At the r2SCAN on HSE06 geometries level, the magnesium-carbon pair (Mg(Hf)–C(O)) in monoclinic hafnia [P2₁/c, #14] (charge +1, spin 1/2, on the O site with 3 Hf at a mean 2.08 Å, about C1 symmetry, nucleus: C with 2 O at 1.41 to 1.43 Å, 1 Mg at 2.16 Å and 2 Hf at 2.40 to 2.66 Å, part of the defect and with the most spin) shows a net spin on the atom (in its Voronoi cell) of 0.594 electrons. At the DFT-HSE06 level, the cobalt-indium pair (Coᵢ–In(Si)) in c-silicon (charge 0, spin 1, about C3v symmetry, nucleus: Si with 3 Si at 2.33 to 2.34 Å, 1 In at 2.59 Å and 1 Co at 2.80 Å, 2.8 Å from the atom with the most spin, mean of 3 alike) shows a net spin on the atom (in its Voronoi cell) of 0.004 electrons, a net s spin on the atom (in its PAW sphere) of 0.003 electrons, a net p spin on the atom (in its PAW sphere) of -0.001 electrons and a net d spin on the atom (in its PAW sphere) of 0.001 electrons.